Computed values

zinc-blende aluminum monophosphide (F-43m), Al-site As by HSE06 → emission FWHM at room temperature for electron capture in charge state +2 0.31 eV
cubic dysprosium sesquioxide, O-site Si by HSE06 → photoluminescence linewidth at room temperature for recombination of a valence-band hole with the defect in charge state +3 0.58 eV
ZnInGaO4 (IGZO) (R3m), Ga-site Ca by HSE06 (remark: not checked against measurements) → emission FWHM at room temperature for electron capture in charge state 0 0.59 eV
rhombohedral BaTiO3 (R3m), Ga on Ti's site by DD-RSH-CAM (remark: a charge may not be stable; this method missed its lab check on levels) → emission FWHM at room temperature for electron capture in charge state 0 0.68 eV
InAl7N8 (Cm), In-site C, alloy with ordered site occupancies by DD-RSH-CAM (remark: a charge may not be stable; this method missed its lab check on levels) → photoluminescence linewidth at room temperature for recombination of a valence-band hole with the defect in charge state 0 0.78 eV
alpha-Si3N4 (P31c), interstitial Ag by HSE06 (remark: a lower state may be missing; a charge may not be stable; this method missed its lab check on levels) → photoluminescence linewidth at room temperature for recombination of a valence-band hole with the defect in charge state 0 0.63 eV
ferroelectric lithium metaniobate (R3c), Mo at an interstitial site by HSE06 (remark: a lower state may be missing; an unsure finite-size correction; a charge may not be stable; the guest may have taken a host atom's site; this method missed its lab check on levels) → photoluminescence linewidth at room temperature for recombination of a valence-band hole with the defect in charge state +5 0.80 eV
ZnTe (F-43m), interstitial Ti by DD-RSH-CAM (remark: a lower state may be missing; this method missed its lab check on levels) → emission FWHM at room temperature for electron capture in charge state +2 0.22 eV